Q: What does ωB97M-V//ωB97X-D3(BJ) give for the dissociative (e,2e) ionization of gas-phase Al(CF3)Cl2 to CF3⁺ and neutral AlCl2 (remark: not checked against measurements)?
A: The thermochemical threshold energy at 0 K is 12.30 eV.